Calculations on dissociative electron attachment to gas-phase Mo(CF3)Cl5 yielding Mo(CF3)Cl4⁻ + Cl with PBE0-D3(BJ)//ωB97X-D3(BJ) (remark: not checked against measurements) yield a thermochemical threshold Eth(0 K) of -2.69 eV. Calculations on an isolated pair of neutral B and Ca atoms (lowest electronic state found, relative to the separate atoms) with scalar-relativistic CCSD(T) (remark: not checked against measurements) yield a V(r = 1.4 Å) of 6.705 eV, a V(r = 1.5 Å) of 5.016 eV, a V(r = 1.6 Å) of 3.737 eV, a V(r = 1.8 Å) of 1.578 eV, a V(r = 2 Å) of 0.278 eV and a V(r = 2.2 Å) of -0.254 eV. Calculations on gaseous Mg(NMe2) (name: (dimethylamido)magnesium) with ωB97M-V//ωB97X-D3(BJ) (remark: not checked against measurements; a ground state's spin is unsure) yield an AIE of 6.84 eV. With rev-vdW-DF2//r²SCAN+rVV10, we obtain for the reaction GaCl3(g) + H* → GaCl2* + HCl(g) (exchange with a surface group; the two bonds swap partners) at a surface Si atom on hydrogen-terminated Si(001)-2×1 surface (2.36 nm² surface cell) (remark: not checked against measurements) an E_ads before reaction (negative = bound) of -0.60 eV, an energy change on going from the separated reactants to the separated products of 0.10 eV, an energy of reaction from isolated reactants to adsorbed products, before any product desorbs of -0.22 eV and a desorption energy of the gas-phase product of 0.31 eV. With r²SCAN with half a core hole, we obtain for an O atom (neighbours Ga at 1.86 Å (which has 5 O), Ga at 1.88 Å (4 O), Zn at 2.13 Å (5 O)) in amorphous In-Ga-Zn-O (In:Ga:Zn = 2:2:1) (pristine structure from quench run 2, 1 eV line broadening, absolute energy scale set by the measured peak of ZnO) (remark: not checked against measurements; a learned potential made the glass) a cross section at the 1st of 3 maxima in the O K-edge NEXAFS spectrum of 1.28 Mb, a cross section at the 2nd of 3 maxima in the O K-edge NEXAFS of 1.17 Mb and an O K-edge XANES intensity at the top of peak 3 of 3 (as a cross section) of 0.47 Mb. Calculations on one layer of pseudomorphic Pd on Ru(0001) with RPBE (remark: the added element's arrangement is assumed) yield a work function of 4.8 eV. With ωB97M-V//ωB97X-D3(BJ), we obtain for gaseous TiF2(NH2)⁻ (anion of: amidodifluorotitanium) (remark: a ground state's spin is unsure; spin-contaminated) a ground-state 2S + 1 value of 1. With DFT-r2SCAN, we obtain for an O vacancy near the interface of amorphous HfO2 on amorphous In2O3 (2.0 Å into the amorphous HfO2 from interface 1) (remark: one site in one model; shallow levels aren't counted; a lower structure may be missing) a lowest-formation-energy charge state across the whole amorphous In2O3 band gap of 2 e. Calculations on the aqueous conversion of [Cu(C3H4N2)(OH)(H2O)3]⁺ (square pyramidal, doublet, ligand bound by 1 ring N, protonated at ring N) to [Cu(C3H4N2)(OH)(H2O)2]⁺ (square planar, doublet, ligand bound by 1 ring N, protonated at ring N) (balanced by liquid water; ligand, in any protonation state: pyrazole) with ωB97M-V/SMD//B3LYP-D4 with no outer waters (remark: not checked against measurements) yield a standard Gibbs energy change at 25 °C of 5.1 kJ/mol. Calculations on the reaction SiIOCH(CH2N(CH3)2)(CH3)* → dmap* + SiI* on Ni-terminated δ-Ni2Si(100) (axes b < a < c) (dmap: 1-dimethylamino-2-propoxide) with RPBE//rev-vdW-DF2 (remark: not checked against measurements; a bond is so stretched that an adsorbate may be little more than its pieces) yield a ΔrE for separately adsorbed species of 0.47 eV. With LAK + Boltzmann transport with a constant mean free path, we obtain for BaAl2Ge2 (space group Pnma) (r2SCAN structure, axes b < a < c) (remark: the same calculation in r2SCAN missed its lab check; its Fermi surface is small, so slight doping could change this greatly; the mean Hall coefficient's sign depends on the scattering that is assumed; so anisotropic that a polycrystal's value can lie far from the mean) an ordinary Hall effect (OHE) coefficient in a weak a-axis magnetic field at 295 K (negative for electrons) of 309 ×10⁻¹⁰ m³/C, a low-field ordinary Hall constant at 295 K for a field applied along the b direction (positive if hole-like) of 54.8 ×10⁻¹⁰ m³/C, a weak-field ordinary Hall constant at 295 K for a c-axis field (positive if hole-like) of -218 ×10⁻¹⁰ m³/C and a direction-averaged ordinary low-field Hall coefficient RH at 295 K (negative for electrons) of 48.7 ×10⁻¹⁰ m³/C. With r²SCAN+rVV10, we obtain for the reaction O-H* + Mo(PhEt)2 → O-Mo(PhEt)(PhEt·H)* (Mo(PhEt)2 = bis(ethylbenzene)molybdenum) at a full inhibitor layer of butylphosphonic acid (bound by BuPO3H2 + OH* → PC4H10O3* + H2O; 3.4 per nm²), less one molecule per cell, on amorphous SiO2 surface bearing 4.1 OH groups per nm² (1.45 nm² supercell) (remark: a spectator ligand has slipped on or left its metal; an unconfirmed saddle; one patch of a glass that a learned potential made; the slab has a lower form) a Bader charge of the reacting O atom at the transition state of -1.50 e, a Bader charge of the reacting H atom at the transition state of 0.49 e, a Bader charge of the reacting Mo atom at the transition state of 1.46 e and a Bader charge of the reacting C atom at the transition state of -0.17 e.